| compound | symmetry | case | functional | remark | electron effective mass [m_e] | lab value |
|---|---|---|---|---|---|---|
| Ga3Sc4BN8 | Pm | under an applied pressure of 1.5 GPa | GLLB-SC | - | 0.35 | - |
| inverse spinel Zn2SnO4 | Imma | - | GGA-PBE | - | 0.20 | Zn2SnO4 (Fd-3m): electron mass = 0.23 m_e |
| cubic TlCsCl3 | Fm-3m | - | LDA | - | 0.21 | - |
| ordered AlP0.5As0.5 | F-43m | - | LDA | - | 0.31 | - |
| InAlSb2 | R3m | -2% uniaxial strain along [0001] | GGA-PBE | - | 0.03 | - |
| SnCO4 | Cc | - | RPBE | doubtful: it relaxed to a cell whose proportions differ from the given one's by over 8% | 0.69 | - |
| ScLaO3 | P3m1 | under an applied pressure of 16 GPa | mBJ | doubtful | 1.66 | - |
| Ge4S2SeTe | Pm | (001) biaxial strain, ε = +1% | rev-vdW-DF2 | - | 0.24 | - |
| Cd2BaP2 | P-3m1 | (11-20) biaxial strain, ε = +0.5% | WC | - | 0.06 | - |
| ZnPb2STe2 | P3m1 | - | GGA-PBE | doubtful | 0.22 | - |
| Zn3CdS2Te2 | P-4m2 | (001) biaxial strain, ε = +0.8% | GGA-PBE | - | 0.09 | - |
| ordered Ga2Se1.5Te1.5 | - | isolated sheet | GGA-PBE | - | 0.30 | - |
| WMoO6 | Pm | +2.4% biaxial strain in the (001) plane | rev-vdW-DF2 | doubtful | 1.08 | - |
| SnAl2Cd3O8 | Cm | - | r2SCAN+D3(BJ) | - | 0.27 | - |
| NbHfNO3 | P21 | (001) biaxial strain, ε = -1% | GGA-PBEsol | - | 1.21 | - |
| AlGaCu2O4 | P-3m1 | (0001) biaxial strain, ε = -2% | GGA-PBEsol | - | 0.54 | - |
| rutile TiO2 | P42/mnm | (110) biaxial strain, ε = +2.4% | GGA-PBE | doubtful | 0.88 | unstrained TiO2 (anatase, I41/amd): electron mass = 1 m_e (approximate) |
| In3AlO6 | R3 | - | LDA | - | 0.20 | - |
| GaInBi2O6 | P-6m2 | - | GGA-PBEsol | - | 0.38 | - |
| NiMnF4 | Cmmm | - | GGA-PBE | doubtful | 2.45 | - |
| ZnGaInO4 | R3m | (0001) biaxial strain, ε = +1.5% | r²SCAN | - | 0.21 | unstrained ZnGaInO4 (amorphous): electron mass = 0.34 m_e |
| LuAlZrO5 | Amm2 | at 6 GPa | r²SCAN | - | 0.69 | - |
| ZnMg2O3 | P-3m1 | - | revTPSS | - | 0.29 | - |
| AuSi2N3 | Cmc21 | (100) biaxial strain, ε = +1.2% | GGA-PBEsol | - | 1.15 | - |
| B3N2P | Imm2 | -0.8% uniaxial strain along [100] | r²SCAN | - | 0.33 | - |
| Ti2CaSrO6 | Cmmm | fixed SrCaZr2O6 cell | r2SCAN+D3(BJ)-ATM | - | 0.71 | - |
| Sn5MgO6 | P4mm | - | PBE+D3(BJ) | - | 0.35 | - |
| YScTa2O8 | I-4 | - | GGA-PBE | - | 2.80 | - |
| TiZrMg4O8 | C2/m | - | GGA-PBEsol | doubtful | 1.68 | - |
| Hf3SiO8 | Immm | (100) biaxial strain, ε = -0.75% | GGA-PBEsol | - | 0.83 | - |
| LiAg3Cl4 | C2/m | +1.5% biaxial strain in the (001) plane | PBE+D3(BJ) | doubtful: the differences between the cells may be largely numerical noise or rounding | 0.31 | - |
| Suzuki phase MgLi6F8 | - | (110) biaxial strain, ε = -1% | GGA-PBEsol | - | 0.74 | - |